Compound  Space group  System  experiment  Method  Remark  Ionisation energy [eV]
LiO  P-6m2  (11-20) surface, 6.2 Å film  -  HSE06  -  4.72
CaRu₂O₆  #162  (112̄0) surface plane, 10.4 Å thin film  -  LDA  -  5.57
InAt₃  #12  nanosheet, 1L nanosheet  -  HSE06+D3  -  6.39
CsVMo₂O₈  -  film with its surfaces parallel to the (101̄0) planes, t ≈ 15 Å, outermost Mo atoms replaced with W  -  HISS  -  5.68
MgCuP  #216  (110) surface plane, 10.2 Å thin film  -  optB88-vdW  -  3.89
Ba₃Sc₂Bi₄  #12  (110) surface plane, 13.8 Å thin film  -  vdW-DF3-opt2  -  3.66
CdSnSCl₂  #63  nanosheet, 2-layer-thick film  -  HSE12s  -  6.36
LiCN₄H₂O  -  B_C in a sheet, 1-in-4 replacement  -  r²SCAN+D4  -  5.15
Ge2Bi2S5  P-3m1  sheet, 2 layers  -  mTASK  -  5.62
HfTiSSe₃  #6  nanosheet, 2-layer-thick film  -  HISS+SOC  doubtful: this k-mesh is coarse for a metal  6.03
CaYIr  F-43m  (110) surface, 7.1 Å film  -  r²SCAN+D3(BJ)-ATM+SOC  -  3.09
CsAuTe  #51  (001) surface plane, 7.3 Å thin film  -  HSE06  -  3.76
InNbO₃  -  V_Nb (q = 0) in a sheet, 30-atom supercell  -  PBEsol  -  5.47
Mo2SSeTe2  -  sheet  -  HSE06  doubtful  5.53
Sr2ZnPBi  P21/m  (010) surface, 4.5 Å film  -  PBEsol  -  3.96
MgPb₄S₂Se₃  #160  (112̄0) surface plane, 6.2 Å thin film  -  r2SCAN  doubtful: the cells may differ in a second way, such as a distortion that only some of them made, so their differences needn't come from the stated change  4.74
Ca₂ZnO₃  #71  (100) surface plane, 9.7 Å thin film  -  r2SCAN  -  3.98
RuPSe  #14  (010) surface plane, 11.8 Å thin film  -  MS1  -  4.80
InSb  #136  (001) surface plane, 11.6 Å thin film  InSb (F-43m): ionisation energy 4.9 eV  GAM  -  4.45
USb2O6  C2/m  sheet, 1 layer  -  HISS  -  7.36
NiBiO₄  #109  (110) surface plane, 4.7 Å thin film  -  HSE06  -  8.11
Zn₂HfO₄  #55  (010) surface plane, 9.6 Å thin film  -  r²SCAN+rVV10  -  6.15
FrMnBr3  P63/mmc  (10-10) surface, 13.2 Å film  -  HSE12s  not the ground state  6.16
YAsSe  #62  (010) surface plane, 3.9 Å thin film  -  vdW-DF  -  5.11